Mo2SSeTe2 (Cm) | r2SCAN+rVV10 (remark: doubtful: it includes the strain energy of another functional's geometry) | formation energy -0.56 eV per atom
tantalum chromium nitride TaCrN2 (#174) | PBEsol (remark: doubtful: it includes the strain energy of another functional's geometry) | formation energy -0.95 eV per atom
yttrium copper selenide YCu3Se3 (#148) | LDA (remark: doubtful: it includes the strain energy of another functional's geometry) | formation energy -0.76 eV per atom
In3Ga2AlSb6 (Cm) | r2SCAN | formation energy -0.22 eV per atom
titanium aluminum nitride TiAlN2 (#156) | PBE (remark: doubtful: it includes the strain energy of another functional's geometry) | formation energy -1.24 eV per atom
SnSiO4 (#186) | MACE-MPA-0 (machine-learned potential) | formation energy -2.13 eV per atom
rock-salt cadmium(II) oxide | SevenNet-0 (machine-learned potential) (remark: doubtful: it includes the strain energy of another functional's geometry) | formation energy -1.04 eV per atom; vs measured: formation enthalpy -60.86 kcal/mol (cubic, 298 K)
chromium manganese nickel boride Cr3MnNi2B4 (#63) | PBE | formation energy -0.37 eV per atom
Al-Mn compound Al3Mn (#221) | SevenNet-0 (machine-learned potential) | formation energy -0.20 eV per atom; vs measured: Al3Mn (phase not stated): formation enthalpy -15.3 kcal/mol (298 K)
Pt-Ag-Pd-Sn compound Pt4AgPdSn2 (#160) | PET-OMat-S (machine-learned potential) | formation energy -0.23 eV per atom
Pb2Zn3SeTe4 (#44) | LDA | formation energy -0.26 eV per atom
CoNiCu (I4mm) | PBEsol | formation energy 0.06 eV per atom
MgZn4S4Se (#160) | PW91 | formation energy -0.93 eV per atom
sodium lithium manganese oxide NaLiMn3O6 (#5) | PBEsol | formation energy -1.81 eV per atom
SrHfCO (P3m1) | SCAN (remark: doubtful: it includes the strain energy of another functional's geometry) | formation energy -1.67 eV per atom
PbMg5SeTe5 (#156) | MACE-MPA-0 (machine-learned potential) | formation energy -0.83 eV per atom
MgSnO2 (P4/nmm) | PBE+D3(BJ) | formation energy -1.89 eV per atom
GdFe6Ge5Si (#63) | PBE+U | formation energy -0.29 eV per atom
vanadium chromium phosphide V3CrP3 (#12) | PBE | formation energy -0.76 eV per atom
PtPd2NiSi4 (Pm) | PET-OMat-S (machine-learned potential) | formation energy -0.54 eV per atom
yttrium gallium aluminum oxide YGaAl2O6 (#8) | RPBE (remark: doubtful: it includes the strain energy of another functional's geometry) | formation energy -2.55 eV per atom
MgCdZn2Te4 (P-4m2) | PBE+D3(BJ) | formation energy -0.46 eV per atom
La4CdOS6 (#186) | LDA (remark: doubtful: it includes the strain energy of another functional's geometry) | formation energy -2.26 eV per atom
Mg-Sc compound Mg2Sc (#194) | TPSS (remark: doubtful: it includes the strain energy of another functional's geometry) | formation energy 0.03 eV per atom